DFT results

HSE06 on r2SCAN geometries gives an O atom (bonded to 1 In and 2 Zn; 3.24 Å from the defect) at an O vacancy (charge +2; the missing O was bonded to 1 In, 1 Ga and 2 Zn; nearest metals Ga at 2.3 Å, Zn at 2.3 Å, Zn at 2.5 Å, In at 2.6 Å and Zn at 3.1 Å) in amorphous multicomponent oxide with In, Ga and Zn cations in a mole ratio of 3:2:1 (remark: such values missed their lab check; a learned potential made the glass) a quadrupole coupling C_Q of ¹⁷O of 7.02 MHz.
LAK on r2SCAN geometries predicts that an O atom (bonded to 4 Zn; 3.47 Å from the defect) at interstitial H (charge +1; as a hydroxyl; nearest metals Zn at 2.3 Å, Zn at 2.3 Å, Zn at 2.4 Å, Zn at 2.6 Å and Zn at 2.9 Å) in non-crystalline Ga-Zn oxide of metal composition Ga:Zn = 1:5 (remark: such values missed their lab check; a learned potential made the glass) has a quadrupole coupling C_Q of ¹⁷O of -2.49 MHz.
LAK on r2SCAN geometries predicts that an O atom (bonded to 1 In and 2 Ga at 1.86 to 2.17 Å) in non-crystalline In-Ga oxide of metal composition In:Ga = 1:1 (pristine structure from quench run 8) (remark: such values missed their lab check; a learned potential made the glass) has a quadrupole coupling C_Q of ¹⁷O of 4.74 MHz.
LAK on r2SCAN geometries predicts that an O atom (bonded to 2 In and 2 Zn; 2.78 Å from the defect) at an O vacancy (charge 0; the missing O was bonded to 5 Zn; nearest metals Zn at 1.7 Å, Zn at 1.8 Å, Zn at 2.0 Å, Zn at 2.1 Å and Zn at 2.5 Å) in amorphous In-Zn oxide (In:Zn = 1:2) (remark: such values missed their lab check; a learned potential made the glass; it may ionize in a larger cell) has a quadrupole coupling C_Q of ¹⁷O of -1.44 MHz.
HSE06 on r2SCAN geometries predicts that an O atom (bonded to 1 In and 3 Zn; 3.14 Å from the defect) at an O vacancy (charge 0; the missing O was bonded to 3 In and 1 Zn; nearest metals Zn at 1.6 Å, In at 2.0 Å, In at 2.0 Å, In at 2.9 Å and In at 3.1 Å) in non-crystalline In-Zn oxide of metal composition In:Zn = 1:1 (remark: such values missed their lab check; a learned potential made the glass) has a quadrupole coupling C_Q of ¹⁷O of -1.32 MHz.
LAK on r2SCAN geometries predicts that an O atom (bonded to 1 In, 1 Ga and 1 Zn; to 3 In, 1 Ga and 1 Zn without the defect; 3.83 Å from the defect) at an O vacancy with one H 2.3 Å away (charge -1; as H on metal; the missing O was bonded to 3 In and 1 Ga; the metals nearest to the vacant site are In at 1.9 Å, In at 1.9 Å, Ga at 2.1 Å, In at 2.6 Å and Ga at 3.6 Å) in amorphous InGaZnO4 (remark: such values missed their lab check; a learned potential made the glass; it may ionize in a larger cell; metals trap two of the electrons, and in HSE06 such forms are almost never as stable as charge +1) has a quadrupole coupling C_Q of ¹⁷O of 2.87 MHz.
r2SCAN with semicore states gives an O atom (bonded to 3 Ga at 1.85 to 1.91 Å) in amorphous Ga-Zn oxide (Ga:Zn = 1:1) (defect-free, quenched sample 7) (remark: such values missed their lab check; a learned potential made the glass) a quadrupole coupling C_Q of ¹⁷O of 5.58 MHz.
r2SCAN with semicore states gives an O atom (bonded to 4 In at 2.12 to 2.58 Å) in non-crystalline In-Ga oxide of metal composition In:Ga = 3:1 (pristine structure from quench run 5) (remark: such values missed their lab check; a learned potential made the glass) a quadrupole coupling C_Q of ¹⁷O of 6.65 MHz.